Computed values

crystal, symmetry, system, functional, remark, ¹¹⁵In isotropic hyperfine constant [MHz], anisotropic ¹¹⁵In hyperfine interaction constant b (A∥ = a + 2b) [MHz]
InP, -, "(H_i–Vac_P) defect complex, charge +1, spin 1/2, about Cs symmetry, nucleus: In with 4 P at 2.55 to 2.56 Å, 4.23 Å from the atom with the most spin, mean of 2 alike", r2SCAN on HSE06 geometries, this charge is never the stable one; the isotropic part lacks core polarization; in a test radical the isotropic part was over 25% off the all-electron value, 139, 7.97
bixbyite In2O3, -, "Be_In, charge +1, spin 1, on the In site with 6 O at a mean 2.19 Å, about C1 symmetry, nucleus: In with 6 O at 2.14 to 2.32 Å, 2.14 Å from the atom with the most spin", r2SCAN on HSE06 geometries, "a lower, rearranged state exists; the isotropic part lacks core polarization", -64.3, -1.46
InGaZnO4, P2/m, "Re on Ga's site, Ga and Zn ordered in rows, charge +1, spin 3/2, about C1 symmetry, nucleus: In with 6 O at 2.14 to 2.24 Å, 3.64 Å from the atom with the most spin", HSE, the isotropic part lacks core polarization, 32.7, 1.47
β-Ga2O3, C2/m, "In on Ga's site next to interstitial O, charge -1, spin 1/2, on the Ga site with 6 O at a mean 2.00 Å, about C1 symmetry, nucleus: In with 7 O at 2.10 to 2.29 Å, part of the defect, 2.29 Å from the atom with the most spin", DD-PBE0 on HSE06 geometries, this charge is never the stable one; the isotropic part lacks core polarization, -162, -4.74